DFT results

formula	space group	theory	electron effective mass [m_0]
Mg<sub>2</sub>ZrPbO<sub>6</sub>	R3	PBEsol	0.51